Within r2SCAN, a V_N in a TaN(001)-electrode stack of amorphous HfO2 (at interface 1, in the electrode monolayer next to the oxide, with 1 Hf–defect and 5 Ta–defect bonds, 8.0×10¹³ cm⁻²) (remark: one site in one model) is found to have a shortest distance across the vacancy, Ta-Ta of 2.88 Å.